Computed values

Crystal  Symmetry  Case  Method  Remark  Result
Zr3In4  P4/mbm  -  PET-MAD-S 1.6 (machine-learned potential)  -  volume 24 A^3/atom
Ga7P6Sb  R3m  neutral vacancy on the Ga sublattice (site 4 of 7), 42-atom cell  GGA-PBEsol  doubtful  net magnetic moment of the simulation cell (spin only) 0.251 μ_B; maximum spin magnetic moment on a single atom 0.049 μ_B
GaAl3As2Sb2  P3m1  (11-20) surface, 4.2 Å film  GGA-PBEsol  -  calculated minimum direct energy gap 1.659 eV
Ag2CuSnSe4  I-4  substitutional Au impurity at the Cu site, 1 in 4  vdW-DF2  -  DOS near EF (about ±0.4 eV) 0.534 states/eV per atom
stannite-type Cu2ZnSnSe4  -  substitutional O impurity at the Se site, 1 in 16  TM  doubtful: it includes the strain energy of another functional's geometry  substitutional energy -0.7 eV
Y2Pd3ZnSi4  P-4m2  substitutional Co impurity at the Pd site (4-fold site), 1 in 12  HSE  -  DOS near EF (about ±0.4 eV) 0.288 states/eV per atom
Sc5AsSe5  C2/m  (100) surface, 5.7 Å film  GGA-PBEsol  -  WF 3.9 eV
Ta4Al2CN  P-3m1  neutral N interstitial, 32-atom cell  r²SCAN  -  DOS near EF (about ±0.4 eV) 0.269 states/eV per atom
CeS2  P4/nmm  I substituting for S (8-fold site), 1 in 16  GGA-PBEsol  doubtful: the cells may be in different spin or electronic states, so their differences needn't come from the stated change  net magnetic moment of the simulation cell (spin only) 2.211 μ_B
K2VCl3F (010) surface  Immm  12.2 Å film  r²SCAN  not the ground state  electron affinity 2.0 eV
Mg2MnSe3 (100) surface  Imm2  8.4 Å film  DFT-LDA  not the ground state  maximum spin magnetic moment on a single atom 4.626 μ_B
Hf2ZrTiN4 (11-20) surface  R-3m  4.7 Å film  rev-vdW-DF2  -  WF 3.6 eV
AlB2-type TaB2 (10-11) surface  -  16.6 Å film  r²SCAN  -  mean nearest-neighbour distance 1.969 Å; extent of the slab's atomic coordinates along the surface normal 15.20 Å; shortest interatomic distance 1.690 Å
Ge3Si3N8  P-6  substitutional Bi impurity at the Si site, 1 in 6  TASK  doubtful: the k-mesh, or the interpolation on it, may be too coarse  net magnetic moment of the simulation cell (spin only) 0.498 μ_B; maximum spin magnetic moment on a single atom 0.104 μ_B
NiBiF5  C2/c  substitutional Al impurity at the Ni site, 1 in 4  PBEsol+U  not the ground state  net magnetic moment of the simulation cell (spin only) 5 μ_B; maximum spin magnetic moment on a single atom 1.620 μ_B
CaCu2Zn2 (100) surface  I4/mmm  4.1 Å film  HSEsol  -  calculated band-gap energy 0.0 eV
Ga3AlP2As2  Pm  substitutional Si impurity at the P site (next to 4 Ga), 1 in 8  r²SCAN  -  unit-cell parameter a 5.573 Å; lattice parameter b 3.939 Å; unit cell dimension c 7.881 Å; mean dopant–neighbour distance over the 4 closest atoms 2.380 Å; relative change in volume per atom 0.540 %
Y4BiTe3 (100) surface  I4/mmm  9.2 Å film  HSE12s  -  calculated band-gap energy 0.0 eV
Pt3In2  P63/mmc  substitutional Ge impurity at the In site (site 1 of 3), 1 in 16  PET-OMAD-S (machine-learned potential)  -  substitutional energy 0.3 eV
MgZn4S4Se (100) surface  Imm2  7.7 Å film  HSE  -  electron affinity 3.2 eV
In3GaP3Sb (010) surface  Amm2  20.9 Å film  r²SCAN  -  valence band maximum below the vacuum level 4.7 eV
Au7AgIn6Sn2  Pmm2  neutral vacancy on the Au sublattice (site 2 of 5), 32-atom cell  r²SCAN  -  DOS near EF (about ±0.4 eV) 0.324 states/eV per atom
Cu3SbSe4  Pmn21  P substituting for Se (site 1 of 3), 1 in 16  HSE  doubtful: it includes the strain energy of another functional's geometry  substitutional energy 1.1 eV
LiMnIrO6  P312  -  r²SCAN  doubtful  E_f -1.3 eV per atom
Ti4Ta2C5  C2/m  -  r²SCAN  -  unit-cell parameter a 5.379 Å; lattice parameter b 9.326 Å; unit cell dimension c 5.348 Å; ρ_calc 8.062 g/cm^3; mean nearest-neighbour distance 2.089 Å; ∠(a, c) of the conventional cell 109.6 °
MAX-phase Mo2GaC  -  substitutional Co impurity at the Mo site, 1 in 16  r²SCAN  -  DOS near EF (about ±0.4 eV) 0.549 states/eV per atom
PtNiAl3  P3m1  substitutional Co impurity at the Pt site, 1 in 6  optB88-vdW  -  DOS near EF (about ±0.4 eV) 0.263 states/eV per atom
SrTiO3 (11-20) surface  R-3  10.7 Å film  HSE  -  surface energy per unit area 0.6 J/m²
BaMgAsH  P4/nmm  neutral vacancy on the H sublattice, 32-atom cell, from the pure elements  r²SCAN  -  E_f 1.2 eV
Zr3SnN (100) surface  Cmcm  6.9 Å film  vdW-DF2  -  DOS near EF (about ±0.2 eV) 0.894 states/eV per atom
Ag2Cu2TeO6  -  (010) film, about 9 Å thick (on the ordered crystal's own axes), with Zn for the outermost Cu  BEEF-vdW  -  valence band maximum below the vacuum level 5.0 eV
CaCu2O4  I41/a  substitutional Zn impurity at the Cu site, 1 in 8  r²SCAN  -  calculated widest gap in the density of states around EF 0.436 eV; calculated energy gap between occupied and unoccupied states 0.436 eV